r²SCAN predicts that ordered BeGeAs$_{1.5}$P$_{0.5}$ (C2) has a lattice thermal conductivity along a at 300 K by the Boltzmann equation in r2SCAN of 40.49 W/(m K), a lattice thermal conductivity along b at 300 K by the Boltzmann equation in r2SCAN of 41.74 W/(m K), a lattice thermal conductivity along c at 300 K by the Boltzmann equation in r2SCAN of 41.20 W/(m K), a free path beyond which half of the heat is carried at 300 K by the Boltzmann equation in r2SCAN of 298.6 nm, a mean lattice thermal conductivity with one isotope of each element at 300 K by the Boltzmann equation in r2SCAN of 44.93 W/(m K) and a share of the heat-carrying phonons' scattering that is by four-phonon collisions in r2SCAN at 300 K of 5.34 %.